First-principles data

BiSbSeTe2, 2D sheet | r2SCAN+rVV10 (remark: doubtful: it includes the strain energy of another functional's geometry) | formation energy per atom: -0.21 eV/atom